Computed values

According to r2SCAN, for the best-conducting or the mean polarisation, Al4Fe3N16Ti9 (P3m1, No. 156) (wavelength: 555, thickness: 200) (remark: above a zero of ε1 at 2.07 eV that is too damped to count) has an energy of the lowest plasmon for the best-conducting or the mean polarisation of 17.01 eV.